Computed values

Calculations on the reaction H(g) + H* → H2(g) (abstraction by a radical) at a surface Si atom on H-terminated Si(001)-(2×1) with a subsurface C neighbour (one atom, just below the reaction site) (surface supercell of 2.36 nm²) with HSE06-D3(BJ)//r2SCAN+rVV10 (remark: not checked against measurements) yield an adsorption energy prior to reaction, negative for binding of 0.00 eV, an E(separated products) − E(separated reactants) of -0.97 eV, a reaction energy ΔE, separated reactants → adsorbed products (before desorption) of -1.04 eV and a ΔE_des of the gaseous product of 0.07 eV.

With r2SCAN+rVV10, we obtain for the reaction GeH4(g) → GeH3* + H* (dissociative adsorption) at two neighbouring rebonded atoms at a step's foot (bare Si and bare Si) on clean Si(001)-(2×1) with rebonded SB steps (surface supercell of 4.73 nm²) (remark: not checked against measurements; other bonds change too; the steps were kept buckled, though a level form with spins is lower in some methods) an adsorption energy prior to reaction, negative for binding of -0.55 eV.

Calculations on the ligand transfer F* + Al(CH3)3 → CH3* + AlF(CH3)2, which hands CH3 to a top Ga atom (originally bonded to 3 F and 2 O; already with 1 CH3 in place of as many F) on fluorinated β-Ga2O3(010), with 11.6 F per nm² (1.37 nm² cell) with r2SCAN+rVV10 (remark: not checked against measurements; a ligand has nearly transferred in the adsorbed state; the surface is metastable, as it has a lower form) yield a pre-reaction adsorption energy, negative for a bound state of -2.07 eV.

With rev-vdW-DF2//r2SCAN+rVV10, we obtain for the ligand transfer F* + Hacac → acac* + HF, which hands acac to a top Hf atom (originally bonded to 6 F) on HfF4(100) (cell area 1.52 nm²) (remark: not checked against measurements) a pre-reaction adsorption energy, negative for a bound state of -1.70 eV, an energy of reaction between the separated reactants and the separated products of -0.91 eV, a reaction energy before product desorption, relative to the separated reactants of -1.27 eV, an energy change on desorption of the gaseous product of 0.36 eV and a reaction energy ΔE = E(separated products) − E(separated reactants), lowest-energy surface structure found of -1.00 eV.

With ωB97M-V//r2SCAN+rVV10, we obtain for the reaction O-Sn(NMe2)3* + H2O → O-Sn(NMe2)2(OH)* + HNMe2 (co-reactant's ligand exchange; following O-H* + Sn(NMe2)4 → O-Sn(NMe2)3* + HNMe2; the grafted Sn is bonded to one O of the surface) on low-cristobalite SiO2(101) with 4.9 single silanol groups per square nanometre (surface supercell of 1.63 nm²) (remark: not checked against measurements) an adsorption energy prior to reaction, negative for binding of -0.72 eV, an E(separated products) − E(separated reactants) of -0.04 eV, a best-site reaction energy including product desorption, from separated reactants to separated products (best of the sites found) of -0.29 eV, a reaction energy ΔE, separated reactants → adsorbed products (before desorption) of -0.72 eV and a ΔE_des of the gaseous product of 0.68 eV.

With HSE06-D3(BJ)//r2SCAN+rVV10 with a ωB97M-V cluster correction, we obtain for the etch step (*Ge)2(*GeBr)GeBr + HBr(g) → (*Ge)2GeBr2 + *GeHBr (HBr breaking the Ge-Ge dimer bond) on Ge(100)(2×1) with two Br atoms per dimer (one on each Ge) (in-plane cell area of 1.28 nm²) (remark: not checked against measurements) a pre-reaction adsorption energy (negative = favorable) of -0.20 eV and an energy of the product state with respect to the non-interacting reactants of 0.36 eV.

With HSE06-D3(BJ)//r2SCAN+rVV10, we obtain for the reaction AsH3(g) + CH3* → AsH2* + CH4(g) (exchange with a surface group; the molecule's H atom bonds to the surface group's C atom, and the rest of the molecule stays on the surface) at a surface Ga atom at the trench's edge on otherwise clean GaAs(001) with the β2(2×4) reconstruction (H adsorbed on a neighbouring As atom, 2.55 nm² slab cell) (remark: not checked against measurements) an adsorption energy prior to reaction, negative for binding of -0.84 eV, an E(separated products) − E(separated reactants) of -0.36 eV, a reaction energy ΔE, separated reactants → adsorbed products (before desorption) of -0.67 eV and a ΔE_des of the gaseous product of 0.31 eV.

With rev-vdW-DF2//r2SCAN+rVV10, we obtain for the etch step *Hf + *OH + HCl(g) → *Hf-Cl + H2O(g) (HCl turning OH into H2O) on aminated monoclinic HfO2(001), with 3.8 bridging NH2 and 3.8 bridging OH per nm² (1.06 nm² cell) (remark: not checked against measurements; the surface is metastable, as it has a lower form) a pre-reaction adsorption energy, negative for a bound state of -0.25 eV and an energy of the separated products relative to the separated reactants, at the most favourable site found of 0.70 eV.

Calculations on the reaction OH* + aniline → NHPh* + H2O (surface group's replacement) on OH-covered wurtzite ZnO(0001) with 5.6 bridging OH groups per nm² (surface supercell of 1.08 nm²) with rev-vdW-DF2//r2SCAN+rVV10 (remark: not checked against measurements; a more strongly bound state lies off this path; the polar slab has an unscreened field) yield an adsorption energy prior to reaction, negative for binding of -1.43 eV.

With RPBE//r2SCAN+rVV10, we obtain for the reaction SiH4(g) → SiH3* + H* (dissociative adsorption) at the two atoms of one dimer (bare Si and bare Si) on clean silicon-terminated germanium (001) surface, 2×1 (surface supercell of 2.56 nm²) (remark: not checked against measurements) an adsorption energy prior to reaction, negative for binding of 0.04 eV and an overall reaction energy, from the separated reactants to the product of -1.61 eV.

Calculations on the etch step (*N)2(*NH)Si(OH) + HCl(g) → (*N)2SiCl(OH)···*NH2 (HCl adding across the Si-N back bond (to *NH)) on β-Si3N4(0001) with 6.0 OH and 6.0 NH per nm² (1.50 nm² cell) with HSE06-D3(BJ)//r2SCAN+rVV10 (remark: not checked against measurements; the surface is metastable, as it has a lower form) yield a pre-reaction adsorption energy (negative = favorable) of -0.36 eV and a reaction energy at the most favourable site found (product relative to separated reactants) of 1.16 eV.

With r2SCAN+rVV10, we obtain for the reaction MoCl5 → MoCl4* + Cl* (dissociative adsorption) on unpassivated Cu(111) surface (surface supercell of 0.88 nm²) (remark: not checked against measurements) an adsorption energy prior to reaction, negative for binding of -3.83 eV, an overall reaction energy, from the separated reactants to the product of -4.15 eV and a reaction energy relative to the separated reactants, product at the best site found of -4.22 eV.

Calculations on the reaction Si2H6(g) → SiH3* + SiH3* (dissociative adsorption; SiH3 goes to the Si atom and SiH3 to the Ge atom) at the two atoms of one dimer (bare Si and bare Ge) on H-terminated Si0.75Ge0.25(001)-(2×1) apart from the reaction site, pseudomorphically strained to Si (−1.0%) (surface supercell of 2.36 nm²) with ωB97M-V//r2SCAN+rVV10 (remark: not checked against measurements; one random arrangement of the alloy) yield an adsorption energy prior to reaction, negative for binding of -0.61 eV and an overall reaction energy, from the separated reactants to the product of -2.54 eV.

With r2SCAN+rVV10, we obtain for the reaction H2O → OH* + H* (dissociative adsorption) on (0001) face of ruthenium with 0.25 monolayer of atomic oxygen in a (2×2) superstructure on threefold hcp sites (surface supercell of 1.01 nm²) (remark: not checked against measurements) an adsorption energy prior to reaction, negative for binding of -1.01 eV, an overall reaction energy, from the separated reactants to the product of -0.24 eV and a reaction energy relative to the separated reactants, product at the best site found of -0.74 eV.

Calculations on the reaction GeH4(g) → GeH3* + H* (dissociative adsorption) at the two atoms of one dimer (bare Si and bare Si) on clean Si(001)-(2×1) surface with one Sb substituted just below the reaction site (surface supercell of 2.36 nm²) with HSE06-D3(BJ)//r2SCAN+rVV10 (remark: not checked against measurements; its electronic state is in doubt) yield an adsorption energy prior to reaction, negative for binding of -0.59 eV and an overall reaction energy, from the separated reactants to the product of -2.32 eV.

Calculations on the reaction CoCp(CO)2 → Co(C5H5)(CO)* + CO* (dissociative adsorption) on bare W(110) (1.13 nm² cell) with rev-vdW-DF2//r2SCAN+rVV10 (remark: not checked against measurements) yield an adsorption energy prior to reaction, negative for binding of -4.10 eV, an overall reaction energy, from the separated reactants to the product of -4.45 eV and a reaction energy relative to the separated reactants, product at the best site found of -4.77 eV.

With rev-vdW-DF2//r2SCAN+rVV10, we obtain for the ligand transfer O* + BBr3 → O-BBr2* + Br*, which hands Br to a top In atom (originally bonded to 5 O) on clean (111) surface of bixbyite In2O3 (cell area 1.78 nm²) (remark: not checked against measurements) a pre-reaction adsorption energy, negative for a bound state of -2.47 eV.

With r2SCAN+rVV10, we obtain for the etch step (*NH)(*O)SiF2 + HF(g) → (*O)SiF3···*NH2 (HF adding across the Si-N back bond; once the site has reacted with 1 HF) on amorphous Si2N2O with 1.7 NH2, 3.4 OH and 3.4 NH per nm² (at the Si that starts bonded to F at 1.58, F at 1.60, O at 1.62 and N at 1.68 Å, 1.18 nm² cell) (remark: not checked against measurements; one patch of a glass that a learned potential made; one site of one small amorphous model; the surface is metastable, as it has a lower form) a pre-reaction adsorption energy (negative = favorable) of -0.82 eV and a reaction energy at the most favourable site found (product relative to separated reactants) of -0.54 eV.

Calculations on the reaction O-H* + ZnEt2 → O-ZnEt* + C2H6 (first ligand exchange) on amorphous InGaZnO4 surface bearing 6.9 OH groups per nm² (surface supercell of 1.16 nm²) with r2SCAN+rVV10 (remark: not checked against measurements; one patch of a glass that a learned potential made) yield an adsorption energy prior to reaction, negative for binding of -1.31 eV, an E(separated products) − E(separated reactants) of -1.50 eV, a best-site reaction energy including product desorption, from separated reactants to separated products (best of the sites found) of -1.71 eV, a reaction energy ΔE, separated reactants → adsorbed products (before desorption) of -1.88 eV and a ΔE_des of the gaseous product of 0.38 eV.

Calculations on the reaction Al(CH3)3(g) + H* → Al(CH3)2* + CH4(g) (exchange with a surface group; the molecule's C atom bonds to the surface group's H atom, and the rest of the molecule stays on the surface) at a surface P atom on H-covered InP(001)-2×2 (one H on each dimer, 1.39 nm² cell) with RPBE//r2SCAN+rVV10 (remark: not checked against measurements) yield an adsorption energy prior to reaction, negative for binding of -0.19 eV, an E(separated products) − E(separated reactants) of -0.49 eV, a reaction energy ΔE, separated reactants → adsorbed products (before desorption) of -0.44 eV and a ΔE_des of the gaseous product of -0.05 eV.

Calculations on the reaction CH3(g) + H* → CH4(g) (abstraction by a radical) at a surface C atom on H-covered diamond(001)-2×1 (1.01 nm² cell) with RPBE//r2SCAN+rVV10 (remark: not checked against measurements) yield an adsorption energy prior to reaction, negative for binding of 0.05 eV, an E(separated products) − E(separated reactants) of -0.22 eV, a reaction energy ΔE, separated reactants → adsorbed products (before desorption) of -0.17 eV and a ΔE_des of the gaseous product of -0.05 eV.